Crystal & Space group & System & Method & Remark & Result \\
\hline
zincite (zinc oxide) & - & nitrogen–hydrogen defect pair (N_O–Hᵢ), net spin 1 μB at charge +3 and 0 μB at charge +2 & DD-r2SCAN & one charge is never the lowest (negative U); the pair isn't bound at some charges; from an extrapolated curve; such barriers missed their lab check, and real ones can be far lower & classical barrier for electron capture at charge state +3 (configuration-coordinate diagram) 0.27 eV \\
rutile titanium dioxide & P4₂/mnm, #136 & copper-on-titanium substitution, net spin 5 μB at charge +2 and 4 μB at charge +1, in a metastable form at charge +1 & HSE06 & the same atoms are lower as another defect; depends on the cell's size; the host also self-traps holes; from an extrapolated curve; such barriers missed their lab check, and real ones can be far lower & classical hole capture barrier at charge +1 from the configuration coordinate diagram 0.14 eV; activation barrier for capture of a hole at charge +1, Marcus model 0.13 eV \\